Computed values

HSE predicts that MgMnPt2 (space group Pmmm) (at 3 GPa) has a net magnetic moment μ of 0.0 Bohr magnetons per atom.

PET-OMat-S (machine-learned potential) gives MoWZrTa (space group P4mm, No. 99) an elastic stiffness coefficient c44 of 28.31 GPa, a Poisson's ratio (Voigt–Reuss–Hill average) of 0.402, a polycrystalline longitudinal elastic wave velocity vl of 4.237 km/s, a transverse sound velocity vt of the polycrystalline aggregate of 1.719 km/s and a Debye temperature from elastic wave velocities of 221.8 K.